Calculated properties

compound & case & theory & remark & Si 2p3/2 BE (vs. E$_{vac}$ of the adsorbate-free surface, one-point calibration to experiment) [eV] & ΔE$_B$(Si 2p3/2) relative to the substrate line [eV] \\
\hline
Si(100)-(2×1) with one OH and one H coadsorbed on each dimer in a non-alternating arrangement along the row & surface Si atom (bonded to O and 2 Si, and to O of the adsorbate; 1.4 Å below the adsorbate-free surface's top heavy atom) beside reacted Co(CO)3(NO) (turned into C3HCoNO4 (with H from the slab, on Si)), surface coverage 0.85 nm⁻² & PBEsol ΔSCF on r²SCAN+rVV10 geometries & its lab check passed, but had no case like this; the surface is metastable, as it has a lower form; other products may be lower & 105.15 & 1.44 \\